Computed values

Crystal, Symmetry, Case, Theory, Remark, Result
AgNCO, Cmcm, biaxially strained by -2% in the (100) plane, DFT (LDA), doubtful: it relaxed to a cell whose proportions differ from the given one's by over 8%, strain energy 1.533 meV per atom; mean in-plane normal stress in the tension-positive convention -0.842 GPa
Hf2TiN2, R-3m, [0001]–[1-100] shear strain: +1.12%, r2SCAN+SOC, "doubtful: the average over energy may be far from the value at the Fermi level itself, and can even change the other way", electronic DOS in a window of about ±0.2 eV centered on the Fermi energy 0.391 states/eV per atom